When Mg3Pd12Pt in P4/mmm is calculated with r²SCAN, the interband imaginary permittivity ε″ at 3 eV is 11 and the interband imaginary permittivity ε″ at 5 eV is 4.9.

We ran r²SCAN on Ca3Ag8In in R3m and found that its interband imaginary permittivity ε″ at 0.5 eV is 125, its interband imaginary permittivity ε″ at 0.75 eV is 73, its interband imaginary permittivity ε″ at 1 eV is 39, its interband imaginary permittivity ε″ at 1.25 eV is 24, its interband imaginary permittivity ε″ at 1.5 eV is 17 and its interband imaginary permittivity ε″ at 2 eV is 9.3.

We ran r²SCAN on NiPt2Au in P4mm and found that its interband imaginary permittivity ε″ at 0.5 eV is 105, its interband imaginary permittivity ε″ at 0.75 eV is 74, its interband imaginary permittivity ε″ at 1 eV is 52, its interband imaginary permittivity ε″ at 1.25 eV is 38, its interband imaginary permittivity ε″ at 1.5 eV is 27 and its interband imaginary permittivity ε″ at 2 eV is 18.

When ordered Ga0.7Al0.3 in P-1 is calculated with r²SCAN, the interband imaginary permittivity ε″ at 0.5 eV is 252, the interband imaginary permittivity ε″ at 0.75 eV is 146, the interband imaginary permittivity ε″ at 1 eV is 113, the interband imaginary permittivity ε″ at 1.25 eV is 91, the interband imaginary permittivity ε″ at 1.5 eV is 66 and the interband imaginary permittivity ε″ at 2 eV is 31.

We ran r²SCAN on Sc4Pd2CuIn in R-3m and found that its interband imaginary permittivity ε″ at 0.5 eV is 98, its interband imaginary permittivity ε″ at 0.75 eV is 42, its interband imaginary permittivity ε″ at 1 eV is 16, its interband imaginary permittivity ε″ at 1.25 eV is 9.5, its interband imaginary permittivity ε″ at 1.5 eV is 7.1 and its interband imaginary permittivity ε″ at 2 eV is 7.5.

When MnNi2Au in P4/mmm is calculated with r²SCAN, the interband imaginary permittivity ε″ at 3 eV is 16 and the interband imaginary permittivity ε″ at 5 eV is 5.0.

When Ti2TaP2 in P4/mbm is calculated with r²SCAN, the interband imaginary permittivity ε″ at 0.5 eV is 86, the interband imaginary permittivity ε″ at 0.75 eV is 47, the interband imaginary permittivity ε″ at 1 eV is 42, the interband imaginary permittivity ε″ at 1.25 eV is 38, the interband imaginary permittivity ε″ at 1.5 eV is 27 and the interband imaginary permittivity ε″ at 2 eV is 16.

When NiPtS4 in C2/m is calculated with r2SCAN+rVV10, the interband imaginary permittivity ε″ at 0.5 eV is 11, the interband imaginary permittivity ε″ at 0.75 eV is 14, the interband imaginary permittivity ε″ at 1 eV is 20, the interband imaginary permittivity ε″ at 1.25 eV is 18, the interband imaginary permittivity ε″ at 1.5 eV is 15 and the interband imaginary permittivity ε″ at 2 eV is 19.

We ran r²SCAN on LaSnGe in Cmcm and found that its interband imaginary permittivity ε″ at 3 eV is 14 and its interband imaginary permittivity ε″ at 5 eV is 9.2.

When TaIrPd in Cmcm is calculated with r²SCAN, the interband imaginary permittivity ε″ at 0.5 eV is 26, the interband imaginary permittivity ε″ at 0.75 eV is 21, the interband imaginary permittivity ε″ at 1 eV is 32, the interband imaginary permittivity ε″ at 1.25 eV is 35, the interband imaginary permittivity ε″ at 1.5 eV is 29 and the interband imaginary permittivity ε″ at 2 eV is 27.

We ran r²SCAN on SrRhPdAl5 in Imm2 and found that its interband imaginary permittivity ε″ at 3 eV is 9.5 and its interband imaginary permittivity ε″ at 5 eV is 6.7.

We ran r²SCAN on CaRuAl11 in C2/m and found that its interband imaginary permittivity ε″ at 3 eV is 18 and its interband imaginary permittivity ε″ at 5 eV is 5.5.

We ran r²SCAN on Ta2Tc in I4/mmm and found that its interband imaginary permittivity ε″ at 0.5 eV is 45, its interband imaginary permittivity ε″ at 0.75 eV is 29, its interband imaginary permittivity ε″ at 1 eV is 19, its interband imaginary permittivity ε″ at 1.25 eV is 16, its interband imaginary permittivity ε″ at 1.5 eV is 17 and its interband imaginary permittivity ε″ at 2 eV is 31.

When Hf3C2N in Immm is calculated with r²SCAN, the interband imaginary permittivity ε″ at 3 eV is 6.9 and the interband imaginary permittivity ε″ at 5 eV is 8.2.

We ran r²SCAN on Ba3Mg4Ag4 in Immm and found that its interband imaginary permittivity ε″ at 3 eV is 4.5 and its interband imaginary permittivity ε″ at 5 eV is 2.7.

We ran r²SCAN on ThBeSn in P63/mmc and found that its interband imaginary permittivity ε″ at 3 eV is 15 and its interband imaginary permittivity ε″ at 5 eV is 6.6.

We ran r²SCAN on Ba2Zn2GeSi in P4mm and found that its interband imaginary permittivity ε″ at 3 eV is 17 and its interband imaginary permittivity ε″ at 5 eV is 5.5.

When Sr2Pd2Al in C2/c is calculated with r²SCAN, the interband imaginary permittivity ε″ at 0.5 eV is 63, the interband imaginary permittivity ε″ at 0.75 eV is 50, the interband imaginary permittivity ε″ at 1 eV is 45, the interband imaginary permittivity ε″ at 1.25 eV is 29, the interband imaginary permittivity ε″ at 1.5 eV is 21 and the interband imaginary permittivity ε″ at 2 eV is 12.

We ran r²SCAN on Cu5Zn2 in C2/c and found that its interband imaginary permittivity ε″ at 0.5 eV is 37, its interband imaginary permittivity ε″ at 0.75 eV is 25, its interband imaginary permittivity ε″ at 1 eV is 19, its interband imaginary permittivity ε″ at 1.25 eV is 24, its interband imaginary permittivity ε″ at 1.5 eV is 21 and its interband imaginary permittivity ε″ at 2 eV is 6.0.

We ran r²SCAN on ScRuAl3 in Pm-3m and found that its interband imaginary permittivity ε″ at 3 eV is 12 and its interband imaginary permittivity ε″ at 5 eV is 9.7.

We ran r²SCAN on CaCu2Ga in R-3m and found that its interband imaginary permittivity ε″ at 0.5 eV is 33, its interband imaginary permittivity ε″ at 0.75 eV is 10, its interband imaginary permittivity ε″ at 1 eV is 10, its interband imaginary permittivity ε″ at 1.25 eV is 15, its interband imaginary permittivity ε″ at 1.5 eV is 14 and its interband imaginary permittivity ε″ at 2 eV is 5.0.

We ran r²SCAN on Hf2SnP in R3m and found that its interband imaginary permittivity ε″ at 0.5 eV is 45, its interband imaginary permittivity ε″ at 0.75 eV is 33, its interband imaginary permittivity ε″ at 1 eV is 25, its interband imaginary permittivity ε″ at 1.25 eV is 20, its interband imaginary permittivity ε″ at 1.5 eV is 18 and its interband imaginary permittivity ε″ at 2 eV is 18.

We ran r²SCAN on Yb3Si5 in P-62m and found that its interband imaginary permittivity ε″ at 3 eV is 16 and its interband imaginary permittivity ε″ at 5 eV is 9.9.

We ran r²SCAN on Ba2Zn3AlSn4 in P-4m2 and found that its interband imaginary permittivity ε″ at 3 eV is 17 and its interband imaginary permittivity ε″ at 5 eV is 5.3.